compound	space group	system	functional	remark	result
TiTaMo2 intermetallic	No. 63	(110) surface, 10.3 Å thick film	PBEsol	-	N(E) within ~0.2 eV of EF 1.153 states/eV per atom
TaW6 intermetallic	No. 139	(001) surface, 11.1 Å thick film	r2SCAN+SOC	-	N(E) within ~0.2 eV of EF 0.826 states/eV per atom
Y5ScCu4	P4/mmm	-	PBEsol	-	N(E) within ~0.2 eV of EF 0.821 states/eV per atom; arithmetic mean of the Voigt and Reuss shear moduli 35.76 GPa; VRH-averaged elastic modulus E 91.15 GPa; elastic stiffness constant C11 120.4 GPa; elastic stiffness constant C12 43.51 GPa; elastic stiffness constant C13 45.04 GPa
hafnium titanium silicide HfTiSi	No. 62	(010) surface, 7.3 Å thick film	r2SCAN+SOC	-	N(E) within ~0.2 eV of EF 0.985 states/eV per atom
Ba2Rh intermetallic	No. 136	(110) surface, 10.1 Å thick film	HSE06	-	N(E) within ~0.2 eV of EF 0.925 states/eV per atom
Nb2WMo intermetallic	No. 225	(110) surface, 4.5 Å thick film	BEEF-vdW	-	N(E) within ~0.2 eV of EF 1.518 states/eV per atom
MnNi3 intermetallic	No. 139	(100) surface, 8.8 Å thick film	PBEsol	-	N(E) within ~0.2 eV of EF 1.394 states/eV per atom; spin polarization P close to the Fermi level -10.44 %; maximum local spin moment 3.688 μ_B
Zr6PtPd intermetallic	No. 139	(100) surface, 9.3 Å thick film	HSE06	-	N(E) within ~0.2 eV of EF 0.697 states/eV per atom
Sc3Rh intermetallic	No. 62	(010) surface, 8.4 Å thick film	HSE12s	-	N(E) within ~0.2 eV of EF 1.056 states/eV per atom
MnCu3Al6 intermetallic	No. 156	(11-20) surface, 8.2 Å thick film	HSE12s	-	N(E) within ~0.2 eV of EF 0.241 states/eV per atom; maximum local spin moment 4.323 μ_B
BaIrO3	P63mc	(10-10) surface, 14.8 Å film	HSE06	doubtful: the cells may differ in a second way, such as a distortion that only some of them made, so their differences needn't come from the stated change	N(E) within ~0.2 eV of EF 0.271 states/eV per atom
Mg2La8In intermetallic	No. 12	(110) surface, 10.4 Å thick film	PBEsol	-	N(E) within ~0.2 eV of EF 1.396 states/eV per atom
manganese nickel nitride MnNiN2	No. 122	(110) surface, 7.5 Å thick film	HSE06	-	N(E) within ~0.2 eV of EF 0.328 states/eV per atom
W2PtPd3 intermetallic	No. 25	-	MS0	-	N(E) within ~0.2 eV of EF 0.549 states/eV per atom
zirconium tantalum germanide Zr2TaGe2	No. 127	(100) surface, 3.5 Å thick film	r2SCAN	-	N(E) within ~0.2 eV of EF 1.249 states/eV per atom
FeCo4Ni8 intermetallic	No. 12	(001) surface, 10.1 Å thick film	LDA	-	N(E) within ~0.2 eV of EF 1.379 states/eV per atom; spin polarization P close to the Fermi level -76.12 %; maximum local spin moment 2.482 μ_B